First-principles data

## Ca2TiIr3 [P63/mmc, #194]
DFT-HSE06 results
density of states within about 0.4 eV of the Fermi level: 0.511 states/eV per atom

## SrSn4 [C2/c, #15], Sb replacing Sn (11-fold site), 1 of 24 replaced
LAK results
density of states within about 0.4 eV of the Fermi level: 0.435 states/eV per atom

## YPt2Al3 [P-3m1, #164]
HISS results
remark: doubtful
density of states within about 0.4 eV of the Fermi level: 0.289 states/eV per atom

## CuAl2-type Ta2Ni [I4/mcm], Pt substituting for Ni, 1 in 8
AM05 results
density of states within about 0.4 eV of the Fermi level: 0.910 states/eV per atom

## RuAl12 [Im-3], neutral C interstitial, 26-atom cell
MS-PBEl results
density of states within about 0.4 eV of the Fermi level: 0.309 states/eV per atom

## half-Heusler ErNiSb [F-43m], Si substituting for Sb, 1 in 8
DFT-HSE06 results
density of states within about 0.4 eV of the Fermi level: 0.180 states/eV per atom
spin polarisation near the Fermi level: -7.85 %
net spin moment of the cell: 24.12 μB
largest spin moment on one atom: 2.987 μB

## VCrB2 [Amm2], Ti substituting for V, 1 in 7
DFT-HSE06 results
density of states within about 0.4 eV of the Fermi level: 0.333 states/eV per atom

## W3ReS7Se [P3m1, #156], Te replacing S (site 7 of 7), 1 of 21 replaced
SOGGA11 results
density of states within about 0.4 eV of the Fermi level: 0.224 states/eV per atom

## Ca2CoC [I-42d, #122], Sr replacing Ca, 1 of 12 replaced
DFT-r2SCAN results
density of states within about 0.4 eV of the Fermi level: 0.588 states/eV per atom

## corundum-type titanium sesquioxide [R-3c, #167]
LDA (VWN) results
density of states within about 0.4 eV of the Fermi level: 0.599 states/eV per atom

## Ge5Si4C [Imm2, #44], neutral Si-on-Ge antisite defect (site 2 of 5), 50-atom supercell
DFT-HSE06 results
remark: doubtful: the average over energy may be far from the value at the Fermi level itself, and can even change the other way
density of states within about 0.4 eV of the Fermi level: 0.021 states/eV per atom

## K2AuBr4 [P4/mmm, #123]
DFT (LDA) results
density of states within about 0.4 eV of the Fermi level: 0.316 states/eV per atom

## Ba4Sr4Ca5 [P-1, #2]
DFT-PBEsol results
density of states within about 0.4 eV of the Fermi level: 1.584 states/eV per atom

## BaPdCuSi [R3m, #160], Ag replacing Cu, Ag doping level: 12.5%
DFT-PBEsol results
density of states within about 0.4 eV of the Fermi level: 0.493 states/eV per atom

## Hf2Zr2Al2C5 [Cm, #8]
DFT-PBEsol results
density of states within about 0.4 eV of the Fermi level: 0.315 states/eV per atom

## Ge3Si7C2 [P3m1, #156], In replacing Ge (next to 1 Ge and 3 Si), 1 of 12 replaced
BLYP results
density of states within about 0.4 eV of the Fermi level: 0.119 states/eV per atom

## MnGa4Al [I4/mcm, #140]
DFT-PBEsol results
density of states within about 0.4 eV of the Fermi level: 0.634 states/eV per atom
spin polarisation near the Fermi level: -8.09 %
largest spin moment on one atom: 1.205 μB

## rock-salt LaSe [Fm-3m]
DFT-PBEsol results
density of states within about 0.4 eV of the Fermi level: 0.550 states/eV per atom
highest zone-centre vibration of the computed cell: 187.9 cm⁻¹

## Sr2YCu3O6 [P4/mmm, #123]
r²SCAN+D3(BJ)-ATM results
density of states within about 0.4 eV of the Fermi level: 0.175 states/eV per atom

## PdAuCu2Sn2 [Imma, #74]
LAK results
remark: doubtful
density of states within about 0.4 eV of the Fermi level: 0.328 states/eV per atom

## TaMo3Se6Te2 [Cm, #8], neutral Se vacancy defect (site 3 of 6), 24-atom supercell
DFT-r2SCAN results
remark: doubtful: the average over energy may be far from the value at the Fermi level itself, and can even change the other way
density of states within about 0.4 eV of the Fermi level: 0.215 states/eV per atom

## Mg3Pd [P63cm], neutral Mg vacancy (site 2 of 4), 24-atom cell
HSE03 results
density of states within about 0.4 eV of the Fermi level: 0.392 states/eV per atom

## Ru6CoCuAl8 [P4/mmm, #123], neutral Ru vacancy defect (site 4 of 4), 32-atom supercell
HSE12 results
remark: doubtful
density of states within about 0.4 eV of the Fermi level: 0.255 states/eV per atom

## PuRh3 [Pm-3m, #221], Sn replacing Rh, 1 of 24 replaced
DFT (LDA) results
density of states within about 0.4 eV of the Fermi level: 2.099 states/eV per atom
spin polarisation near the Fermi level: 68.48 %
net spin moment of the cell: 26.11 μB
largest spin moment on one atom: 3.827 μB

## Ta3Ti2C5 [R-3m, #166]
DFT-PBEsol results
density of states within about 0.4 eV of the Fermi level: 0.292 states/eV per atom

## TaNbN2 [P-62m], neutral N vacancy, 36-atom cell
DFT-PBEsol results
density of states within about 0.4 eV of the Fermi level: 0.228 states/eV per atom

## Zr3AlS [Cmcm, #63], neutral native Al interstitial, 30-atom supercell
DFT (LDA) results
density of states within about 0.4 eV of the Fermi level: 0.657 states/eV per atom

## C15 ZrMo2, W replacing Mo, W doping level: 6.25%
LAK results
density of states within about 0.4 eV of the Fermi level: 0.540 states/eV per atom

## SrLaNiO4 [Cmcm, #63]
DFT-PBEsol results
remark: doubtful: the average over energy may be far from the value at the Fermi level itself, and can even change the other way
density of states within about 0.4 eV of the Fermi level: 0.185 states/eV per atom

## Ti9NbZn2 [P4/mmm], Mg substituting for Ti (site 2 of 4), 1 in 18
DFT-HSE06 results
density of states within about 0.4 eV of the Fermi level: 0.831 states/eV per atom

## TaWSe3Te [Imm2, #44], neutral Te-on-Se antisite defect (site 2 of 3), 24-atom supercell
DFT (LDA) results
density of states within about 0.4 eV of the Fermi level: 0.494 states/eV per atom

## 9R-barium ruthenium trioxide, As replacing Ru (site 2 of 2), 1 of 6 replaced
DFT-PBEsol results
density of states within about 0.4 eV of the Fermi level: 0.540 states/eV per atom